{"formula": "La₂Pt₂Au", "sg": "#127", "case": "neutral H at an interstitial site (Hᵢ), 30-atom supercell, referenced to the pure elements", "xc": "r2SCAN meta-GGA", "E_form [eV]": -0.24}
{"formula": "Pt₅AlSn", "sg": "#123", "case": "neutral antisite Pt on the Sn sublattice (Pt_Sn), 28-atom supercell, referenced to the pure elements", "xc": "r2SCAN+SOC", "remark": "doubtful: it includes the strain energy of another functional's geometry", "E_form [eV]": 1.71}
{"formula": "AgNCO", "sg": "#11", "case": "2D sheet, N = 3 layers", "xc": "rVV10", "conduction band minimum below the vacuum level [eV]": 4.67}
{"formula": "Cu2SiSeTe2", "sg": "Cmc21", "case": "(100) surface, 12.2 Å film", "xc": "HSE06 hybrid DFT", "conduction band minimum below the vacuum level [eV]": 3.74}
{"formula": "Ba₂PtPd (100)", "sg": "#11", "case": "t_film = 11.4 Å", "xc": "WC", "electron work function [eV]": 1.72}
{"formula": "AgCu₂PSe₄ (100)", "sg": "#121", "case": "t_film = 14.3 Å", "xc": "r2SCAN meta-GGA", "ionisation energy [eV]": 5.44}
{"formula": "Mn₂AlGaGe₂", "sg": "#74", "xc": "r2SCAN meta-GGA", "bulk modulus B_0 [GPa]": 95}
{"formula": "Sc₂Ti₂Ni₇Pd₅", "sg": "#121", "xc": "DFT (PBEsol)", "V/N [Å^3/atom]": 13.1}
{"formula": "CoCu₃Al₆ (11-20)", "sg": "#156", "case": "t_film = 6.1 Å", "xc": "HISS", "electronic density of states near the Fermi level (within about 0.2 eV) [states/eV per atom]": 0.286}
{"formula": "SrCaIr₂Si₂", "sg": "#99", "case": "neutral Ca vacancy (V_Ca), 24 atoms per supercell", "xc": "optB86b-vdW", "electronic density of states near the Fermi level (within about 0.4 eV) [states/eV per atom]": 0.486}
{"formula": "In₂Ga₃As₅", "sg": "#8", "case": "neutral interstitial Ga (Gaᵢ), 30-atom supercell, referenced to the pure elements", "xc": "MACE-MPA-0 (machine-learned potential)", "E_form [eV]": 1.80}
{"formula": "BiAs₃Se₃O₄", "sg": "#38", "xc": "SevenNet-l3i5 (machine-learned potential)", "enthalpy of formation [eV atom⁻¹]": -0.55}
{"formula": "MgHfZn (100)", "sg": "#129", "case": "t_film = 9.6 Å", "xc": "DFT (PBEsol)", "electron work function [eV]": 3.64}
{"formula": "In3Ga2Te5", "sg": "I4/mmm", "case": "(110) surface, 12.1 Å film", "xc": "DFT-LDA", "remark": "doubtful: it includes the strain energy of another functional's geometry", "surface energy σ [J/m²]": 0.35}
{"formula": "DyVO₄", "sg": "#88", "xc": "HSE06 hybrid DFT", "maximum local spin moment [μ_B]": 4.915, "measured": "DyVO4 (phase not stated): ordered moment 8.6 μB (for Dy, 1.5 K, neutron diffraction)"}
{"formula": "Heusler ScNi₂Al (110)", "case": "t_film = 8.5 Å", "xc": "MACE-MPA-0 (machine-learned potential)", "surface energy σ [J/m²]": 1.39}
{"formula": "HfTiTaPd (110)", "sg": "#99", "case": "t_film = 6.8 Å", "xc": "DFT-LDA", "remark": "doubtful: it includes the strain energy of another functional's geometry", "surface energy σ [J/m²]": 2.51}
{"formula": "Y₂Ni₂O₇", "sg": "#227", "case": "O-site S (S_O) (next to 2 Ni), site fraction 1/28", "xc": "DFT (PBEsol)", "substitution energy E_sub [eV]": 3.34}
{"formula": "Ag₅Cu₄", "sg": "#12", "xc": "DFT-LDA", "electronic density of states near the Fermi level (within about 0.4 eV) [states/eV per atom]": 0.292}
{"formula": "Sr₂PtPd₃Si₄", "sg": "#21", "case": "Pd-site In (In_Pd) (4-fold site), site fraction 1/9", "xc": "GAM", "electronic density of states near the Fermi level (within about 0.4 eV) [states/eV per atom]": 0.453}
{"formula": "AuSn₂Bi (11-20)", "sg": "#160", "case": "t_film = 6.4 Å", "xc": "MVS", "electron work function [eV]": 4.06}
{"formula": "Bi3S4", "sg": "R-3m", "case": "I substituting for S (3-fold site), 1 in 16", "xc": "rVV10", "electronic density of states near the Fermi level (within about 0.4 eV) [states/eV per atom]": 0.400}
{"formula": "MgHg₂Zn₂Te₅", "sg": "#160", "xc": "DFT (PBEsol)", "remark": "without LO-TO splitting", "maximum zone-center phonon frequency (no LO-TO splitting) [1/cm]": 271}
{"formula": "Co₄Cu (0001)", "sg": "#166", "case": "t_film = 10.1 Å", "xc": "r2SCAN meta-GGA", "net spin moment [Bohr magnetons per atom]": 1.40}
{"formula": "CaAl₂O₄", "sg": "#11", "case": "Al-site Ti (Ti_Al) (site 2 of 2), site fraction 1/16", "xc": "HSE06 hybrid DFT", "theoretical largest gap near E_F [eV]": 3.308, "theoretical gap between the highest occupied and lowest unoccupied levels [eV]": 2.931, "net μ_spin per cell [μ_B]": 1, "maximum local spin moment [μ_B]": 0.713}
{"formula": "Rb2TiF5", "sg": "P4/mmm", "case": "Br substituting for F (2-fold site), 1 in 20", "xc": "r2SCAN meta-GGA", "average distance from the impurity site to the 2 nearest atoms [angstrom]": 2.660, "per-atom volume change ΔV/V_0 [%]": 10.04}
{"formula": "Sc₂TeSe", "sg": "#187", "xc": "r2SCAN meta-GGA", "theoretical energy band gap [eV]": 0.00}
{"formula": "monazite LaCrO₄", "xc": "r2SCAN+rVV10", "maximum local spin moment [μ_B]": 0.808}
{"formula": "MgCd2ZnSe4", "sg": "P-42m", "case": "neutral Zn vacancy, 32-atom cell", "xc": "HSE06 hybrid DFT", "remark": "doubtful", "net μ_spin per cell [μ_B]": 0.250, "maximum local spin moment [μ_B]": 0.032}
{"formula": "CaZn₂GaSi", "sg": "#119", "xc": "r2SCAN meta-GGA", "V/N [Å^3/atom]": 18.2}
{"formula": "Ca2Pd4InSn", "case": "(10-10) film, about 8 Å thick", "xc": "HSE12s", "theoretical energy band gap [eV]": 0.00}
{"formula": "As2S2Se", "sg": "P21/c", "xc": "MACE-MPA-0+D3(BJ) (machine-learned potential)", "remark": "doubtful: it relaxed to a cell whose proportions differ from the given one's by over 8%", "enthalpy of formation [eV atom⁻¹]": -0.17}